Computed values

* Mg2YCu2 (space group I4/mmm): SevenNet-0 (machine-learned potential) (remark: without LO-TO splitting) top optical phonon 279 cm-1
* Sn₂Os₃Nb₂ (space group R3m): HSE06 mean electron mass 0.31 m_e
* Ga₂BAlN₃As (space group Pm): SevenNet-l3i5 (machine-learned potential) lowest optical phonon at the zone centre (negative if imaginary) 116.8 cm⁻¹
* Pt₃Y₂Si (space group R3̄m), lattice fixed to that of Y₂Rh₃Si: r2SCAN+SOC density of states within about 0.2 eV of the Fermi level 0.407 states/eV per atom
* W₂GeC (space group P6₃/mmc): HSE06 density of states within about 0.2 eV of the Fermi level 0.368 states/eV per atom, shear modulus (Hill average) 91.02 GPa, Young's modulus (Hill average) 244.8 GPa, elastic constant C11 354.6 GPa, elastic constant C12 185.6 GPa, elastic constant C13 231.4 GPa
* Zn₂CdMg₂PbSe₆ (space group Cm): HLE16 mean electron mass 0.39 m_e
* ordered Lu₂Te₁.₅S₁.₅ (space group Pm): PBEsol (remark: doubtful) static permittivity 18.3
* ordered In₀.₅Al₀.₅Cl₃ (space group C2), ε_biax = +0.5% in the (001) plane: rVV10 volume 24.9 Å³/atom
* ordered Cd₀.₂Hg₀.₈Se (space group I4̄): B1WC calculated band gap 0.37 eV
* NbTi₃Si₂ (space group Cmmm): PBEsol density of states within about 0.2 eV of the Fermi level 0.800 states/eV per atom, shear modulus (Hill average) 60.93 GPa, Young's modulus (Hill average) 161.4 GPa, Drude plasma energy (mean over directions) 3.431 eV, resistivity times mean free path, ρλ (mean over directions) 12.52 10⁻¹⁶ Ω m², Poisson's ratio (Hill average) 0.324
* Hg₂MgSe₂Te (space group Cm): r2SCAN0 calculated band gap 1.60 eV
* YScAu2Ge2 (space group P3m1), +1.6% biaxial strain in the (0001) plane: MS-B86bl volume 20.0 Å³/atom